Calculated properties

Task: estimate the GGA-PBEsol result for In₃B₂As₅ (Imm2) (-1.5% isotropic strain within the (100) plane).
Answer: mean atomic volume 21.0 A^3/atom